Computed values

TiZrTe4 (space group P2/m, No. 10), +5.4% shear, axes [010] and [100] / LDA (remark: without LO-TO splitting) / maximum zone-center phonon frequency (no LO-TO splitting) 255 cm-1
Cd4Hg2TeSSe4 (space group Cm, No. 8) / optB88-vdW (remark: doubtful: it includes the strain energy of another functional's geometry) / ΔE_mix vs. P3m1 HgCd2SSe2 and P3m1 HgCd2TeSe2 0.163 meV per atom
Zr3CN (space group R-3, No. 148) / PBEsol / cell volume per atom 15 Å3/atom
ZnLi2AsS4 (space group I-42m, No. 121) / SG4 / ΔHf -0.6 eV/atom
InMnO3 (space group P63/mmc), at 3 GPa / LDA / net magnetization 0.7 μB per atom
Zn2CuBa (space group R-3m, No. 166) / OFR2 / density of states N(E) averaged over approximately EF ± 0.2 eV 0.656 states/eV per atom / mean Fermi velocity ⟨vF⟩ 5.036 10⁵ m/s
GaPt6Nb (space group P4/mmm, No. 123) / HSE06 / density of states N(E) averaged over approximately EF ± 0.2 eV 0.146 states/eV per atom
AuCsBr6 (space group R-3, No. 148) / r2SCAN (remark: doubtful: two programs disagree under PBEsol) / ρ_calc 4.979 g cm⁻³